First-principles data

| Formula | Symmetry | System | Method | Remark | Result | lab value |
|---|---|---|---|---|---|---|
| Ta$_2$HfC$_3$ | #71 | - | r²SCAN | - | total magnetic moment per atom 0.00 μB/atom | - |
| CaBe3O4 | Ama2 | - | r²SCAN | - | E$_f$ -2.97 eV atom⁻¹ | - |
| YHfRe4 | P63mc | (20-21) surface | r²SCAN | - | specific surface energy 2.75 J/m2 | - |
| LuLaO$_3$ | #73 | - | HSE06 | - | atomic volume 16.1 Å³/atom | - |
| LaLi$_3$Sb$_2$ | #164 | - | r²SCAN | - | theoretical density 4.80 g/cc; E$_{hull}$ (compound itself excluded from the hull) -29 meV/atom; atomization energy per atom 3.33 eV atom⁻¹ | - |
| InS | I4/mmm | - | r²SCAN | - | theoretical density 5.46 g/cc; E$_{hull}$ (compound itself excluded from the hull) 44 meV/atom; atomization energy per atom 3.34 eV atom⁻¹ | InS (Pnnm): density = 5.18 g/cm³ |
| MnNi$_3$O$_5$ | #12 | - | r2SCAN+U | - | theoretical density 5.82 g/cc; E$_{hull}$ (compound itself excluded from the hull) 40 meV/atom | - |
| W$_{12}$Al$_7$TlO$_{48}$ | #1 | - | r²SCAN | - | atomic volume 15.6 Å³/atom | - |
| RuOsTe4 | P21212 | - | r2SCAN+rVV10 | - | K$_0$ 127 GPa | - |
| BiTi$_2$O | #63 | - | r²SCAN | - | E$_f$ -1.36 eV atom⁻¹ | - |
| Zr$_3$MgN$_4$ | #139 | (100) face | r²SCAN | on (100), O next to Zr, H to N and Zr | activation barrier E$_a$ for H$_2$O(ads) dissociation calculated with the r2SCAN functional 0.12 eV; E$_{TS}$(H$_2$O dissociation, r²SCAN) -0.53 eV | - |
| V$_2$Cr$_2$AlLiO$_8$ | #36 | - | r2SCAN+U | the magnetic order is undecided | highest magnetic moment on any atom 2.36 Bohr magnetons; magnetic polarization J 0.51 T; min(E$_{non}$-FM) − E$_{FM}$ -33 meV per magnetic atom | - |
| ScS$_2$ | #12 | - | r²SCAN | - | theoretical density 2.83 g/cc; E$_{hull}$ (compound itself excluded from the hull) 74 meV/atom; atomization energy per atom 5.05 eV atom⁻¹ | - |
| Cs2ZrO3 | Cmce | - | r2SCAN+rVV10 | - | K$_0$ 29 GPa | - |
| ThBaS$_3$ | #62 | - | r²SCAN | - | E$_f$ -2.38 eV atom⁻¹ | - |
| BeZn$_5$Cl$_4$ | #82 | - | r²SCAN | - | total magnetic moment per atom 0.00 μB/atom | - |
| GeAs$_2$Se$_4$ | #84 | (201) face | r2SCAN+rVV10 | - | specific surface energy 0.36 J/m2 | - |
| CoLaSi$_3$ | #12 | (001) face, spin polarization neglected | r²SCAN | - | E$_{vac}$ − E$_F$ 2.73 eV | - |
| MoNi20Zn2B6 | F-43m | - | r²SCAN | - | atomic volume 9.7 Å³/atom | - |
| Ni$_5$N | #65 | - | r²SCAN | - | E$_f$ 0.08 eV atom⁻¹ | - |
| CuPt$_4$Pd$_9$Cr$_8$Mg$_2$ | #123 | - | r2SCANh | - | E$_f$ -0.41 eV atom⁻¹ | - |
| Ba$_2$CO$_4$ | #62 | - | DD-r2SCANH with spin-orbit coupling | - | calculated E$_g$ 7.45 eV | - |
| Rh$_3$SrO$_6$ | #63 | - | r²SCAN | - | Wulff-shape surface energy Σγ_hkl A$_{hkl}$/ΣA_hkl 1.20 J/m2; dominant facet family's share of the equilibrium crystal shape (ECS) area 35 %; equilibrium crystal shape (ECS) flatness 1.4; Wulff shape elongation 1; sphericity of the equilibrium crystal shape 0.92; formation energy of a 5 nm nanoparticle -1.280 eV atom⁻¹ | - |
| GaNbMn$_2$ | #63 | (110) face | r²SCAN | - | specific surface energy 1.58 J/m2 | - |
| Al$_7$LiO$_2$N$_6$ | #55 | - | HSE06 | - | calculated E$_g$ 5.46 eV | - |
| Zn$_7$Cd$_4$Mg$_4$GeSe$_{16}$ | #5 | - | r²SCAN | - | theoretical density 4.76 g/cc; E$_{hull}$ (compound itself excluded from the hull) 49 meV/atom; atomization energy per atom 2.95 eV atom⁻¹ | - |
| Mo$_2$CuN$_3$ | #187 | compare: mixture | LDA against the same mixture relaxed again | - | LDA energy relative to the mixture of competing phases 7 meV/atom | - |
| Li4MgIn2GeTe4S4 | P-42m | - | r²SCAN | - | calculated E$_g$ 0.61 eV | - |
| NaLiTeS₃ | P2₁/c | - | r²SCAN | - | total magnetic moment per atom 0.00 μB/atom | - |
| Li4Bi3SbSe8 | R-3m | - | r²SCAN | - | atomic volume 24.1 Å³/atom | - |
| Al$_2$MgGeO$_6$ | #146 | - | r²SCAN | - | K$_0$ 227 GPa | - |
| Mn$_3$CaSi$_2$O$_8$ | #31 | - | r2SCAN+U | - | atomic volume 12.2 Å³/atom | - |